First-principles data

Y$_3$TiAl$_8$ in R3m / DFT-r2SCAN / Y 4d projected DOS at the Fermi level (states/eV per Y atom) 0.67 / Ti 3d projected DOS at the Fermi level (states/eV per Ti atom) 1.03 / Al 3p projected DOS at the Fermi level (states/eV per Al atom) 0.16
Li$_3$Cd$_2$IrO$_6$ in C2/m / DFT-r2SCAN / cadmium electric field gradient (V$_{zz}$) 5.46 ×10²¹ V/m² / η of the EFG at Cd 0.21
YPt3Al9 in R32 / DFT-r2SCAN / elastic stiffness constant C$_{11}$ 239 GPa / elastic stiffness constant C$_{12}$ 81.2 GPa / elastic stiffness constant C$_{13}$ 59.3 GPa / elastic stiffness constant C$_{33}$ 271 GPa / elastic stiffness constant C$_{44}$ 75.9 GPa / elastic stiffness constant C$_{14}$ 0.1 GPa
MgTiNiPt in F-43m / DFT-r2SCAN / d$_{NN}$(Mg–Ni) 2.66 Å / d$_{NN}$(Mg–Pt) 2.66 Å / d$_{NN}$(Ti–Ni) 2.66 Å
Tl$_2$CrF$_6$ in P-3m1 / r2SCAN+U / valence-band separation E$_{v1}$ − E$_{v2}$ within the VBM spin channel 0.06 eV
Ir2PdAl3 in P4/mmm / DFT-r2SCAN / Ir 5d projected DOS at the Fermi level (states/eV per Ir atom) 0.14 / Pd 4d projected DOS at the Fermi level (states/eV per Pd atom) 0.16 / Al 3p projected DOS at the Fermi level (states/eV per Al atom) 0.13
Mo$_{12}$PtSi$_3$ in Pmmm / DFT-r2SCAN / ε′(633 nm) -1.3 / imaginary part of the dielectric constant at a wavelength of 633 nm 38
Rb2TaSeCl5 in I4mm / r2SCAN+rVV10 / energy above hull (E$_{hull}$) 0.0 meV per atom / cohesive energy of the solid 4.02 eV/atom / ρ$_{calc}$ 4.00 g/cc / formation energy per atom including spin-orbit coupling -1.876 eV/atom
KRhF$_4$ in C2/c / DFT-r2SCAN / potassium electric field gradient (V$_{zz}$) 0.84 ×10²¹ V/m² / η of the EFG at K 0.58 / absolute value of eQV_zz/h at the potassium nucleus 1.23 MHz / highest zero-field quadrupole resonance frequency of the K nuclei 0.648 MHz / rhodium electric field gradient (V$_{zz}$) -10.3 ×10²¹ V/m² / η of the EFG at Rh 0.13
K3Ho3NpS8 in R-3m / r2SCAN+rVV10 (remark: 4f levels left out) / energy above hull (E$_{hull}$) 11 meV per atom / ρ$_{calc}$ 4.55 g/cc / net magnetic moment excluding 4f moments 0.00 μB per formula unit
C$_5$H$_6$N$_2$O$_4$ in C2/c / r2SCAN+rVV10 / modulus of rigidity (G) 7.1 GPa / Young's modulus E 18.4 GPa / Poisson's ratio 0.30 / ρ$_{calc}$ 1.70 g/cc / bulk modulus of elasticity 15.0 GPa / universal elastic anisotropy index 3.0
A15 V$_3$Au / DFT-r2SCAN / density of electronic states at ε$_F$ 1.23 per eV per atom
Y$_2$Cr$_3$O$_{12}$ in P-1 / DFT-r2SCAN / formation energy per atom -2.46 eV/atom
HfZrTiNi$_3$PdAs$_4$ in Pm / DFT-r2SCAN / elastic stiffness constant C$_{44}$ 78.6 GPa / elastic stiffness constant C$_{55}$ 66.6 GPa / elastic stiffness constant C$_{66}$ 75.1 GPa / elastic stiffness constant C$_{15}$ -4.4 GPa / elastic stiffness constant C$_{25}$ 1.9 GPa / elastic stiffness constant C$_{35}$ -12.7 GPa
YAgZnGa$_2$ in I-4m2 / DFT-r2SCAN / ⟨V$_{Bader}$⟩(Y) 16.9 Å3 / ⟨V$_{Bader}$⟩(Ag) 21.1 Å3 / ⟨V$_{Bader}$⟩(Zn) 16.5 Å3 / ⟨V$_{Bader}$⟩(Ga) 19.7 Å3
Pd$_{15}$InBi$_4$ in P4/mmm / DFT-r2SCAN / imaginary part of the interband dielectric function at 3 eV 12 / imaginary part of the interband dielectric function at 5 eV 6.9
CsNdS$_2$ in P6$_3$/mmc / DFT-HSE06 (remark: 4f levels left out) / computed electronic band gap 3.07 eV
YHSe in P-6m2 / DFT-r2SCAN / m$_e$* (∥ ab) 0.22 m_0 / conduction-band effective mass along c 0.58 m_0
C$_6$H$_{15}$BaO$_{13}$P$_3$ in P-1 / r2SCAN+rVV10 / elastic stiffness constant C$_{24}$ -10.4 GPa / elastic stiffness constant C$_{25}$ -0.4 GPa / elastic stiffness constant C$_{26}$ -8.6 GPa / elastic stiffness constant C$_{34}$ -3.1 GPa / elastic stiffness constant C$_{35}$ -3.5 GPa / elastic stiffness constant C$_{36}$ -2.2 GPa
Zn4In in Cmcm / DFT-r2SCAN / formation energy per atom 0.07 eV/atom
Zr$_2$AuAl$_2$ in C2/m / DFT-r2SCAN / Zr 4d projected DOS at the Fermi level (states/eV per Zr atom) 0.73 / Au 5d projected DOS at the Fermi level (states/eV per Au atom) 0.091 / Al 3p projected DOS at the Fermi level (states/eV per Al atom) 0.19
Ba$_3$SeS$_2$ in C2/c / r2SCAN+rVV10 / valence-band hole effective mass at an angle of 5° to the reciprocal axis a* 0.92 m_0 / m$_h$* (∥ b) 0.95 m_0 / effective hole mass along a direction tilted 5° from the c axis 0.98 m_0
Li$_2$Mg$_2$RuPdSn$_2$ in P-4m2 / DFT-r2SCAN / reflectance at a wavelength of 450 nm 33 % / reflectance at a wavelength of 550 nm 42 % / reflectance at a wavelength of 633 nm 57 % / reflectance at a wavelength of 650 nm 59 %
K$_3$GdP$_2$ in Ibam / DFT-HSE06 / computed smallest direct gap 1.73 eV